formula  symmetry  case  method  remark  result
monoclinic ordered Ta2Se1.5S1.5  Pm  -  DFT (PBEsol)  -  formation energy from the elements -0.95 eV per atom
monoclinic Sc2Y3 (001) surface  C2/c  8.3 Å slab  HISS  -  workfunction 3.17 eV
tetragonal MnTaTi2 (110) surface  P4/mmm  16.8 Å slab  optB88-vdW  -  workfunction 4.66 eV
ScSbSe3  R3m  sheet, 1 layer  DFT (LDA)  doubtful  ionization potential 6.36 eV
tetragonal Zn2RuTi3  P4/mmm  -  DFT (PBEsol)  -  average volume per atom 14.6 Å³/atom
trigonal Nb2Ta2CN3  P-3m1  -  r2SCAN+SOC  -  N(E) within ~0.4 eV of EF 0.360 states/eV per atom
tetragonal AgPd4Ca5 (110) surface  P4/mmm  7.4 Å slab  r2SCAN+SOC  -  N(E) within ~0.2 eV of EF 0.345 states/eV per atom
monoclinic InNa5S4  P21/m  neutral vacant Na site (VNa) (site 3 of 4), 40-atom supercell, referenced to the pure elements  DFT (PBEsol)  -  defect formation energy 2.87 eV
VW2MoSi8  P4/mmm  Ge substituting for Si (next to 5 Si, 4 V and 1 W), 1 in 32  DFT (PBEsol)  -  N(E) within ~0.4 eV of EF 0.233 states/eV per atom
monoclinic ZrHfSe3Te  C2/m  freestanding sheet, 3 monolayers  HISS  -  calculated energy band gap 0.76 eV
trigonal ordered WS1.5Se0.5  P3m1  neutral H in an interstitial position (H_i), supercell of 24 atoms  rev-vdW-DF2  doubtful  total spin moment per cell 0.037 Bohr magnetons; maximum atom-resolved spin moment 0.007 Bohr magnetons
Al4PtCo2Ru  -  (11-20) slab, ~8 Å thick ({110} of the parent cubic lattice), outermost Al replaced by Si  DFT (PBEsol)  -  workfunction 5.13 eV